Task: estimate the PBE result for rock-salt vanadium carbide (Fm-3m).
Answer: density of states within about 0.2 eV of the Fermi level 0.567 states/eV per atom and mean Fermi velocity 4.649 10⁵ m/s

Task: estimate the LDA result for the (001) face of yttrium aluminum arsenide (Y2Al3As2) (C2/m) (21.0-Å-thick slab).
Answer: density of states within about 0.2 eV of the Fermi level 0.339 states/eV per atom

Q: What does LDA give for the (11-20) surface of TiNbC2 (R-3m) (6.2 Å film)?
A: The density of states within about 0.2 eV of the Fermi level is 0.548 states/eV per atom.

Task: estimate the PBE result for a (010) film of TaNbN2 (about 12 Å thick (on the ordered crystal's own axes)).
Answer: density of states within about 0.2 eV of the Fermi level 0.420 states/eV per atom

Task: estimate the LDA result for the (100) Ge1 Si1 Ti2 surface (C2/m) (6.5-Å-thick slab).
Answer: density of states within about 0.2 eV of the Fermi level 0.698 states/eV per atom

Task: estimate the optB88-vdW result for a sheet of molybdenum selenide (Mo3Se4) (R-3m) (number of layers: 1).
Answer: density of states within about 0.2 eV of the Fermi level 0.622 states/eV per atom

Task: estimate the r²SCAN result for the (010) face of titanium niobium oxide (TiNbO4) (Cmmm) (6.8-Å-thick slab).
Answer: density of states within about 0.2 eV of the Fermi level 0.677 states/eV per atom

Task: estimate the revPBE result for the (001) fcc palladium surface (7.8-Å-thick slab).
Answer: density of states within about 0.2 eV of the Fermi level 2.157 states/eV per atom

Task: estimate the PBEsol result for the (110) CsCl-type ScRu surface (9.0-Å-thick slab).
Answer: density of states within about 0.2 eV of the Fermi level 0.991 states/eV per atom

Q: What does WC give for the (100) Ge1 Pt2 Si1 surface (Pmma) (9.9-Å-thick slab)?
A: The density of states within about 0.2 eV of the Fermi level is 0.182 states/eV per atom.

Q: What does rev-vdW-DF2 give for manganese vanadium oxide (MnVO4) (Cmmm)?
A: The density of states within about 0.2 eV of the Fermi level is 0.504 states/eV per atom, the spin polarisation near the Fermi level is -28.36 % and the largest spin moment on one atom is 2.567 μB.

Task: estimate the PBE result for Pt (platinum) (Fm-3m).
Answer: density of states within about 0.2 eV of the Fermi level 1.761 states/eV per atom and mean Fermi velocity 4.371 10⁵ m/s

Task: estimate the PW91 result for the (010) surface of CaZrCo4Si4 (C2/m) (7.6 Å film).
Answer: density of states within about 0.2 eV of the Fermi level 0.686 states/eV per atom

Q: What does BLYP give for the (100) surface of VCoSi (Pnma) (5.9 Å film) (remark: doubtful)?
A: The density of states within about 0.2 eV of the Fermi level is 0.812 states/eV per atom.

Q: What does PBEsol give for the (100) MnP-type platinum silicide surface (8.4-Å-thick slab)?
A: The density of states within about 0.2 eV of the Fermi level is 0.317 states/eV per atom.

Task: estimate the PBEsol result for the (110) face of titanium chromium nitride (TiCrN2) (P4/mmm) (6.2-Å-thick slab).
Answer: density of states within about 0.2 eV of the Fermi level 0.515 states/eV per atom, spin polarisation near the Fermi level 42.82 % and largest spin moment on one atom 2.684 μB

Q: What does PW91 give for the (001) α-TiPt surface (9.6-Å-thick slab)?
A: The density of states within about 0.2 eV of the Fermi level is 1.103 states/eV per atom.

Q: What does WC give for tin germanide (Sn3Ge2) (P4/mbm)?
A: The density of states within about 0.2 eV of the Fermi level is 0.489 states/eV per atom.

Task: estimate the LDA result for Ge1 Ni2 Si1 (Pmc2_1).
Answer: density of states within about 0.2 eV of the Fermi level 0.256 states/eV per atom

Q: What does PBEsol give for the (001) orthorhombic YTiO3 surface (5.2-Å-thick slab)?
A: The density of states within about 0.2 eV of the Fermi level is 0.491 states/eV per atom.

Q: What does PBE give for FeCo4 (I4/mmm)?
A: The density of states within about 0.2 eV of the Fermi level is 0.953 states/eV per atom, the spin polarisation near the Fermi level is -65.59 %, the shear modulus (Hill average) is 85.18 GPa, the Young's modulus (Hill average) is 223.9 GPa, the elastic constant C11 is 369.4 GPa and the elastic constant C12 is 67.18 GPa.

Task: estimate the PBEsol result for W3Re intermetallic (Immm).
Answer: density of states within about 0.2 eV of the Fermi level 0.642 states/eV per atom and mean Fermi velocity 6.230 10⁵ m/s

Q: What does PBEsol give for YCu2 intermetallic (Imma)?
A: The density of states within about 0.2 eV of the Fermi level is 0.624 states/eV per atom.

Q: What does PW91 give for a (001) film of ZnPt intermetallic (~7 Å thick) (remark: doubtful)?
A: The density of states within about 0.2 eV of the Fermi level is 0.366 states/eV per atom.

Task: estimate the LDA result for the (10-10) face of vanadium molybdenum nitride (VMoN2) (P-3m1) (7.3-Å-thick slab).
Answer: density of states within about 0.2 eV of the Fermi level 0.658 states/eV per atom

Q: What does PBEsol give for the (100) face of MnFe6 intermetallic (C2/m) (13.3-Å-thick slab)?
A: The density of states within about 0.2 eV of the Fermi level is 1.063 states/eV per atom, the spin polarisation near the Fermi level is 23.99 % and the largest spin moment on one atom is 2.917 μB.

Q: What does PBEsol give for the (11-20) face of titanium molybdenum carbide (TiMoC) (P3m1) (7.5-Å-thick slab)?
A: The density of states within about 0.2 eV of the Fermi level is 0.767 states/eV per atom.

Q: What does PBEsol give for the (100) C2 Ge1 Si2 Sn1 surface (Imm2) (7.8-Å-thick slab)?
A: The density of states within about 0.2 eV of the Fermi level is 0.162 states/eV per atom.

Q: What does PBE+D4 give for silver copper antimonide (Ag2CuSb) (Pmn2_1)?
A: The density of states within about 0.2 eV of the Fermi level is 0.236 states/eV per atom.

Task: estimate the PBE result for tantalum vanadium phosphide (TaVP2) (Imm2) (remark: doubtful).
Answer: density of states within about 0.2 eV of the Fermi level 0.228 states/eV per atom

Q: What does PBE give for a sheet of Hf3 S1 Se7 Ta1 (Cm) (number of layers: 1)?
A: The density of states within about 0.2 eV of the Fermi level is 0.328 states/eV per atom.

Task: estimate the PBE+D3(BJ) result for a sheet of palladium tantalum niobium sulfide (PdTaNbS6) (Cm) (number of layers: 1).
Answer: density of states within about 0.2 eV of the Fermi level 0.165 states/eV per atom